At the DSH level, In3GaTeS3 [Pm] shows a calculated band gap of 1.95 eV. According to DFT (LDA), TaWSe3Te [Pm] has a calculated band gap of 0.00 eV.